{"formula": "half-Heusler LiGaSn", "sg": "F-43m", "xc": "r2SCAN", "V/N [Å³ per atom]": 21.1}
{"formula": "Li4NiSn4O12", "sg": "No. 4", "xc": "r2SCAN", "crystallographic density Dx [g/cm^3]": 5.47, "energy above the convex hull of competing phases [meV per atom]": 62, "cohesive energy of the solid [eV atom⁻¹]": 4.57}
{"formula": "In8Ga3N11", "sg": "Cmc21", "xc": "r2SCAN", "electronic contribution to the dielectric constant from r2SCAN": 7.66}
{"formula": "Cr9S14", "sg": "No. 175", "xc": "HSE06", "calculated bandgap [eV]": 0.00}
{"formula": "Sr3Al(BO3)3", "sg": "R-3", "xc": "an optimally tuned hybrid (PBE-based, with a spin-orbit correction)", "calculated band gap indirectness (E_dir − Eg) from the optimally tuned hybrid [eV]": 0.13}
{"formula": "MAX-phase Ta2GaC", "xc": "r2SCAN", "crystallographic density Dx [g/cm^3]": 13.00, "energy above the convex hull of competing phases [meV per atom]": -11, "cohesive energy of the solid [eV atom⁻¹]": 7.17, "DOS at the Fermi level [per eV per atom]": 0.38, "measured": "density 13.05 g/cm³ (theoretical density from lattice parameters)"}
{"formula": "YBiS3", "sg": "No. 62", "xc": "r²SCAN+rVV10", "shear modulus G [GPa]": 25, "elastic modulus (E) [GPa]": 66}
{"formula": "Ti8C4H", "sg": "No. 166", "xc": "r2SCAN", "magnetization M [Bohr magnetons per atom]": 0.00}
{"formula": "Ag20Bi3RuF32", "sg": "No. 121", "xc": "r2SCAN", "remark": "the magnetic order is undecided", "magnetization M [Bohr magnetons per atom]": 0.05}
{"formula": "CuVS3", "sg": "No. 31", "xc": "r2SCAN", "calculated bandgap [eV]": 0.45}
{"formula": "MgTi6Ru7(10-10) slab", "sg": "No. 148", "xc": "r2SCAN", "WF [eV]": 4.14}
{"formula": "VO2F", "sg": "Pcca", "xc": "r²SCAN+rVV10", "K0 [GPa]": 60}
{"formula": "CaNiO3", "sg": "No. 182", "xc": "r²SCAN+U", "K0 [GPa]": 121}
{"formula": "BiCoO3", "sg": "No. 161", "xc": "r2SCAN", "heat of formation [eV atom⁻¹]": -1.21}
{"formula": "Zr3Co4Si4", "sg": "Immm", "xc": "PBEsol", "ρel-ph (T = 300 K, lowest-resistivity direction) [μΩ-cm]": 26.25, "electrical resistivity anisotropy ratio (max/min)": 2.31, "resistivity due to phonon scattering at 77 K, calculated with Ziman's formula [μΩ-cm]": 4.53, "temperature coefficient of the phonon-limited resistivity at 300 K [% per K]": 0.389, "Drude relaxation time at 300 K [fs]": 14.4, "ħω_p (PBEsol) [eV]": 2.89}
{"formula": "KLaNi4Si4", "sg": "No. 123", "xc": "r2SCAN", "crystallographic density Dx [g/cm^3]": 4.91, "energy above the convex hull of competing phases [meV per atom]": 141, "cohesive energy of the solid [eV atom⁻¹]": 4.66, "DOS at the Fermi level [per eV per atom]": 0.69}
{"formula": "TiMo2O7F2", "sg": "No. 15", "xc": "HSE06+D3", "heat of formation [eV atom⁻¹]": -2.28}
{"formula": "K15Sc7Ir8O30", "sg": "No. 12", "xc": "HSE06", "heat of formation [eV atom⁻¹]": -1.87}
{"formula": "CsTi18B18O6N6", "sg": "P-62m", "xc": "r²SCAN+rVV10", "shear modulus G [GPa]": 76, "elastic modulus (E) [GPa]": 195}
{"formula": "MgZnAl4As4Te2", "sg": "No. 31", "xc": "r2SCAN", "heat of formation [eV atom⁻¹]": -0.63}
{"formula": "MnGeO4", "sg": "P4/m", "xc": "r2SCAN", "V/N [Å³ per atom]": 11.3}
{"formula": "Ho3Cu3AlSi2(131) slab", "sg": "No. 38", "xc": "r2SCAN", "specific surface energy [J/m2]": 1.46}
{"formula": "CrVO4-type AlPO4", "xc": "r2SCAN", "heat of formation [eV atom⁻¹]": -2.81, "measured": "AlPO4 (berlinite, P3121): formation enthalpy -1733.4 kJ/mol (298.15 K)"}
{"formula": "NdTiO2N", "sg": "No. 19", "case": "F replacing O (FO)", "xc": "the study of a defect (r²SCAN, against HSE06's band edges)", "defect formation energy for a midgap Fermi level, minimized over the allowed atomic chemical potentials [eV]": 0.16}